Calculated properties

With HSE06 (partly with r2SCAN force constants) + T-matrix and Boltzmann transport, we obtain for interstitial P in monoclinic HfO2 (space group P21/c) (charge +3, no free-carrier scattering, averaged over directions) (remark: the same calculation in r2SCAN missed its lab check on dopants that give free carriers; the defect's scattering is probably a little low; the host's anharmonic force constants fit less well than usual) a defect concentration n_d that lowers κ_L by 10% at 300 K of 2.6e+19 cm^-3 and a defect concentration n_d that lowers κ_L by 50% at 300 K of 4.2e+20 cm^-3.
Calculations on the band of the skeletal bend at Mo bonded to three N and O (mixed with the Mo-N stretch of N bonded to C and Mo; skeletal bend at C bonded to three C and N; the higher in wavenumber of 2 such; one mode per cell) at the reacting site after the step O-H* + Mo(NtBu)2(NMe2)2 → O-Mo(NtBu)2(NMe2)* + HNMe2 on SiO2(101) (α-cristobalite, 4.9 single silanols/nm²) (in-plane cell area of 1.6 nm²) with GGA-PBEsol (remark: not checked against measurements; the product may have lower forms; rough, from few k-points) yield an IR band intensity per simulation cell (sum over both field directions parallel to the surface) of 89 km/mol.